Calculated properties

At the LDA level, the Pb3SeTe2(10-10) surface [#164] (7.9 Å thick) shows a CBM depth below vacuum of 4.39 eV.
At the r²SCAN level, the (110) surface of BN [F-43m] (6.4 Å film) shows a CBM depth below vacuum of 3.96 eV. Experiment gives BN (cubic, F-43m) an electron affinity of -0.3 eV.
At the HSE06@PBE level, the Al2In2S5O(100) surface [#5] (18.1 Å thick) shows a CBM depth below vacuum of 4.48 eV.
According to GGA-PBEsol, the beta-sodium borohydride(001) surface [#137] (14.5 Å thick) has a CBM depth below vacuum of 0.94 eV.
According to LAK, a film, in (11-20) orientation, of AlBAs2 (around 9 Å thick, {110} surface in the parent cubic setting, substitutional Sb on the outermost As sites) has a CBM depth below vacuum of 4.16 eV.
At the GGA-PBE level, the Al2In3P5(11-20) surface [#160] (6.1 Å thick) shows a CBM depth below vacuum of 4.70 eV.
According to GGA-PBEsol, a two-dimensional crystal of Sn3GeO4 (remark: doubtful) has a CBM depth below vacuum of 3.12 eV.
At the LDA level, the magnesium metasilicate(001) surface [#12] (11.0 Å thick) shows a CBM depth below vacuum of 3.71 eV.
According to HSE06@PBE, the Cs2HF(11-20) surface [#166] (4.4 Å thick) has a CBM depth below vacuum of 0.63 eV.
At the PBE+D3(BJ) level, a two-dimensional crystal of WSSe [#164] (4L) shows a CBM depth below vacuum of 3.59 eV.
At the optB86b-vdW level, a sheet of SnBiInTe4 [R3m] (1 layer) (remark: doubtful) shows a CBM depth below vacuum of 4.67 eV.
At the GGA-PBE level, the zinc-blende cadmium telluride(110) surface [#216] (11.6 Å thick) shows a CBM depth below vacuum of 3.76 eV. In experiments on CdTe (F-43m), the electron affinity is 4.28 eV (p-type).
According to GGA-PBE, the CuLiH2(110) surface [#122] (4.5 Å thick) has a CBM depth below vacuum of 2.54 eV.
At the r2SCAN+rVV10 level, a two-dimensional crystal of HgCdBr4 [#12] (1 ML) shows a CBM depth below vacuum of 4.78 eV.
At the PBE+D4 level, the (110) surface of zinc-blende GaP [F-43m] (9.6 Å film) shows a CBM depth below vacuum of 4.27 eV. As measured, the (110) surface of GaP (F-43m) has an electron affinity of 3.45 eV (single crystal, (110) face, cleaved surface, approximate preliminary value, photoemission).
At the HSEsol level, a two-dimensional crystal of SnTiZr2S8 shows a CBM depth below vacuum of 5.48 eV.
According to WC, the (11-20) surface of InAlPAs [P3m1] (4.1 Å film) has a CBM depth below vacuum of 3.66 eV.
At the PBE+D3(BJ) level, the InBP2(11-20) surface [#160] (3.6 Å thick) shows a CBM depth below vacuum of 4.17 eV.
According to r²SCAN, the (110) surface of antifluorite Mg2Sn [Fm-3m] (11.9 Å film) has a CBM depth below vacuum of 3.74 eV.
At the PBE+D3 level, the ZnMgO2(11-20) surface [#156] (4.9 Å thick) shows a CBM depth below vacuum of 3.06 eV.
According to GGA-PBEsol, a two-dimensional crystal of PbSn3O4 (remark: doubtful) has a CBM depth below vacuum of 2.72 eV.
According to GGA-PBEsol, a (101) film of LiMgN (about 12 Å thick) has a CBM depth below vacuum of 1.99 eV.
At the PBE+D3(BJ) level, a two-dimensional crystal of BiSbSeTe2 [#160] (2L) (remark: doubtful) shows a CBM depth below vacuum of 4.41 eV.
According to LDA, the ilmenite-type magnesium metagermanate(11-20) surface (9.8 Å thick) has a CBM depth below vacuum of 4.56 eV.
According to SCAN, the AlGaP2(11-20) surface [#156] (5.7 Å thick) has a CBM depth below vacuum of 4.57 eV.
At the GGA-PBE level, the B2NP(11-20) surface [#156] (4.3 Å thick) shows a CBM depth below vacuum of 5.23 eV.
According to PW91, the (11-20) surface of MgZnNF [P-6m2] (3.5 Å film) has a CBM depth below vacuum of 2.76 eV.
At the GGA-PBEsol level, a film, in (11-20) orientation, of AlScY2O6 (thickness: approx. 8 Å) shows a CBM depth below vacuum of 2.38 eV.
At the GGA-PBEsol level, the (100) surface of rutile TiO2 [P42/mnm] (9.2 Å film) shows a CBM depth below vacuum of 5.26 eV. In the lab, TiO2 (rutile, P42/mnm) shows an electron affinity of 4 eV (single crystal, vacuum-reduced n-type, derived using Au work function 4.9 eV, Au Schottky barrier height).
At the PBE+D3 level, the theta-alumina(001) surface (21.7 Å thick) shows a CBM depth below vacuum of 3.46 eV. Experiment gives Al2O3 (amorphous) an electron affinity of 3 eV.
At the GGA-PBEsol level, a two-dimensional crystal of GeBiSbSe4 (remark: doubtful) shows a CBM depth below vacuum of 5.00 eV.
At the PBE0@PBE level, a film, in (11-20) orientation, of lanthanum lutetium oxide (thickness ≈ 8 Å, indices referred to the ordered cell) shows a CBM depth below vacuum of 0.81 eV.